Calculated properties

Calculations on B2H6 on the GaN(0001) surface with 3/4 ML OH and 1/4 ML H2O on the top Ga atoms (coverage 0.95 per nm², reacted: split into B2OH6 (with OH from the surface, unbound) and H (on Ga), 1 B-H bond opened) with rev-vdW-DF2//r²SCAN+rVV10 (remark: not checked against measurements; the slab has an unscreened polarization field; the surface is metastable, as it has a lower form; other products may be lower) yield an energy change on reactive adsorption of the gas-phase molecule (negative if exothermic) of -0.84 eV. Calculations on Sn(NMe2)4 adsorbed on bare rutile TiO2(110) (coverage 0.87 per nm², reacted: split into SnC6H18N3 (on O and Ti) and C2H6N (on Ti), 1 Sn-N bond opened) with RPBE-D3//r²SCAN+rVV10 (remark: not checked against measurements; depends on the slab's thickness; other products may be lower) yield an energy change on reactive adsorption of the gas-phase molecule (negative if exothermic) of -2.95 eV. Calculations on Sn(NMe2)4 adsorbed on hydroxylated rutile SnO2(110), with 4.7 terminal OH and 4.7 bridging OH per nm² (coverage 0.78 per nm², reacted: SnC8H25N4 (with H from the surface, on O)) with HSE06-D3//r²SCAN+rVV10 (remark: not checked against measurements; depends on the slab's thickness; other products may be lower) yield an energy change on reactive adsorption of the gas-phase molecule (negative if exothermic) of -1.85 eV. With ωB97M-V//r²SCAN+rVV10, we obtain for NF3 on a fluorinated bixbyite Y2O3(111) slab with 3.1 F in bridging sites per nm² (coverage 0.52 per nm², reacted: split into NO (with O from the surface, on O and Y) and 3 × F (on Y), 3 F-N bonds opened) (remark: not checked against measurements; other products may be lower) an energy change on reactive adsorption of the gas-phase molecule (negative if exothermic) of -7.06 eV.